Computed values

1. EtCp adsorbed on Al-terminated NiAl(100): rev-vdW-DF2 net atoms-in-molecules (AIM) charge of the adsorbate -2.08 e, Δφ on adsorption at 1.0 nm² per adsorbate -0.53 eV, wavenumber of the stiffest harmonic adsorbate mode 3060 1/cm
2. NH2NH adsorbate on Ru(10-15) precovered with ethylcyclopentadienyl at an areal density of 1.8 nm⁻², lateral cell area: 1.69 nm²: rev-vdW-DF2 net atoms-in-molecules (AIM) charge of the adsorbate -0.33 e, work function change upon adsorption, ΔΦ -0.28 eV, wavenumber of the stiffest harmonic adsorbate mode 3347 1/cm
3. OH on Ir(111) with 3.9 preadsorbed CO per nm², lateral cell area: 1.03 nm²: rev-vdW-DF2 net atoms-in-molecules (AIM) charge of the adsorbate -0.40 e, work function change upon adsorption, ΔΦ -0.09 eV, wavenumber of the stiffest harmonic adsorbate mode 3526 1/cm